First-principles data

Within r2SCAN meta-GGA, titanium substituting for cobalt at the coincidence interface between Si-terminated CoSi2(111) and Ta-terminated WC-type TaN(0001) (substituting for Co 1.1 Å from the interface plane, one solute atom per 0.86 nm², matched at 7:12 surface cells, rotated by 10.9°, TaN strained by -2.2% and -2.2%) (remark: not checked against measurements; an idealized interface, with no sites tried inside the TaN; the solute relaxes over 1 Å off that site) is found to have a segregation energy from its most stable form, off the lattice sites beside an empty Co site, in bulk CoSi2 (negative if bound) of -0.48 eV. Within rev-vdW-DF2, Mg replacing Co at the coincidence interface between the Si-terminated (111) face of CoSi2 and a graphene bilayer (one solute atom per 1.10 nm², matched at 3:7 surface cells, rotated by 10.9°, graphene strained by 0.1% and 0.1%) (remark: not checked against measurements; an idealized interface, with no sites tried inside the graphene; the solute relaxes over 1 Å off that site) is found to have a segregation energy from its most stable form, off the lattice sites beside an empty Co site, in bulk CoSi2 (negative if bound) (most stable site) of -2.76 eV.